First-principles data

Compound, Space group, Theory, Remark, Result
Si2OSe3, P-4n2, HSE06, -, calculated bandgap 3.11 eV
(101)-oriented L10 PdHg surface, -, "PET-MAD, on structures that it relaxed and DFT didn't", "on (101), nearest to Pd", "dissociative adsorption barrier of gas-phase H2O (MLIP, on MLIP-relaxed structures) 1.26 eV; energy barrier for H2O(ads) dissociation from a machine learning force field (MLFF), with structures optimised by the same model 1.48 eV; ETS for H2O dissociation (relaxed and evaluated with an ML potential) 1.26 eV; E_ads(dissociated H2O, adjacent fragments, MLIP//MLIP) 0.73 eV"
BaSrTi2Si2O10, Pc, r²SCAN, -, formation energy -3.27 eV per atom
CeZnZr3N6, Cmc21, r²SCAN, -, V/N 12.8 Å³/atom